Computed values

Na4FeO3 [Cc, No. 9]
functional: DFT (PBEsol)
maximum atom-resolved spin moment: 3.121 μB

CoRhF6(11-20) [R-3, No. 148], 7.4-Å-thick slab
functional: DFT (r2SCAN)
maximum atom-resolved spin moment: 2.978 μB

AgMnSe2(11-20) [R3m, No. 160], 7.3-Å-thick slab
functional: HISS
remark: not the ground state
maximum atom-resolved spin moment: 4.287 μB

EuAgSeF, (101)-cut slab, roughly 11 angstroms thick
functional: HSE12s
maximum atom-resolved spin moment: 6.900 μB

Sr2Mn2SnO8(110) [C2/m, No. 12], 5.2-Å-thick slab
functional: DFT (r2SCAN)
remark: doubtful: the result may have an error that comes from the set-up or the analysis
maximum atom-resolved spin moment: 2.413 μB

FeCoHfSi2(100) [I-4m2, No. 119], 3.8-Å-thick slab
functional: hybrid DFT (HSE06)
maximum atom-resolved spin moment: 2.935 μB

Sr2CuSi2O7 [P-421m, No. 113]
functional: r²SCAN0
maximum atom-resolved spin moment: 0.825 μB

RbMgMnCl6 [C2, No. 5]
functional: HSEsol
maximum atom-resolved spin moment: 3.846 μB

TiVRhGa [F-43m], (110) surface, 6.5 Å film
functional: hybrid DFT (HSE06)
maximum atom-resolved spin moment: 2.543 μB

NiRhF6 [P312, No. 149]
functional: HISS
maximum atom-resolved spin moment: 1.805 μB

NiZnGeO4 [Cmcm]
functional: MS2
remark: not the ground state
maximum atom-resolved spin moment: 1.711 μB

Ba3Er2O5Cl2 [I4/mmm, No. 139]
functional: MGGAC
maximum atom-resolved spin moment: 2.963 μB